Task: estimate the DFT (PBEsol) result for LuPt<sub>2</sub>Al<sub>2</sub> (P4/nmm) (+1% uniaxial strain along [110]).
Answer: DOS within ~0.2 eV of E<sub>F</sub> 0.464 states/eV per atom, ΔE vs. the undeformed cell 0.790 meV/atom and uniaxial stress σ (positive in tension) 1.477 GPa

Task: estimate the DFT (PBEsol) result for Ca2SnPbAsP (P4mm) (+3% biaxial strain in the (001) plane).
Answer: DOS within ~0.2 eV of E<sub>F</sub> 0.252 states/eV per atom, ΔE vs. the undeformed cell 16.26 meV/atom and avg. in-plane stress (+ = tension) 3.116 GPa

Q: What does DFT (PBEsol) give for Y<sub>2</sub>Ni<sub>4</sub>AlGe<sub>3</sub> (P-4m2)?
A: The DOS within ~0.2 eV of E<sub>F</sub> is 0.609 states/eV per atom, the arithmetic mean of the Voigt and Reuss shear moduli is 56.28 GPa, the Young's modulus (Voigt–Reuss–Hill average) is 148.3 GPa, the second-order elastic constant C<sub>11</sub> is 217.1 GPa, the second-order elastic constant C<sub>12</sub> is 67.93 GPa and the second-order elastic constant C<sub>13</sub> is 114.2 GPa.

Q: What does r2SCAN meta-GGA give for Pt2Ni3Sn4 (P3m1)?
A: The DOS within ~0.2 eV of E<sub>F</sub> is 0.436 states/eV per atom, the arithmetic mean of the Voigt and Reuss shear moduli is 56.83 GPa, the Young's modulus (Voigt–Reuss–Hill average) is 150.2 GPa, the second-order elastic constant C<sub>11</sub> is 211.1 GPa, the second-order elastic constant C<sub>12</sub> is 121.8 GPa and the second-order elastic constant C<sub>13</sub> is 83.63 GPa.

Q: What does r2SCAN meta-GGA give for Ta<sub>2</sub>NbVC<sub>3</sub> (Cm)?
A: The DOS within ~0.2 eV of E<sub>F</sub> is 0.428 states/eV per atom.

Task: estimate the rev-vdW-DF2 result for 3R-TaSe<sub>2</sub> (R3m) (at 8 GPa).
Answer: DOS within ~0.2 eV of E<sub>F</sub> 0.764 states/eV per atom and average electron speed at the Fermi level 2.954 10⁵ m/s

Q: What does optPBE-vdW give for PdSe (R-3m)?
A: The DOS within ~0.2 eV of E<sub>F</sub> is 0.601 states/eV per atom and the average electron speed at the Fermi level is 6.007 10⁵ m/s.

Q: What does DFT (PBEsol) give for La2Ni4CoSi3 (P-4m2) (+1.8% shear strain between [100] and [001])?
A: The DOS within ~0.2 eV of E<sub>F</sub> is 0.908 states/eV per atom, the spin polarisation near the Fermi level is -22.52 %, the highest spin moment of any atom is 1.569 μB, the ΔE vs. the undeformed cell is 1.083 meV/atom and the shearing stress (τ) is 1.232 GPa.

Q: What does r2SCAN meta-GGA give for SrPd2SnP (I4mm)?
A: The DOS within ~0.2 eV of E<sub>F</sub> is 0.421 states/eV per atom.

Q: What does DFT (PBEsol) give for CaYZn<sub>2</sub>Ga<sub>2</sub> (P-3m1) (+2% biaxial strain in the (0001) plane)?
A: The DOS within ~0.2 eV of E<sub>F</sub> is 0.399 states/eV per atom, the ΔE vs. the undeformed cell is 6.642 meV/atom and the avg. in-plane stress (+ = tension) is 2.863 GPa.

Q: What does DFT (PBEsol) give for CuGe<sub>4</sub>Se<sub>3</sub>Te<sub>2</sub> (I4mm) (at 3 GPa)?
A: The DOS within ~0.2 eV of E<sub>F</sub> is 0.356 states/eV per atom.

Task: estimate the vdW-DF3-opt1 result for Rh<sub>2</sub>Al<sub>2</sub>Sn (P-3m1).
Answer: DOS within ~0.2 eV of E<sub>F</sub> 0.441 states/eV per atom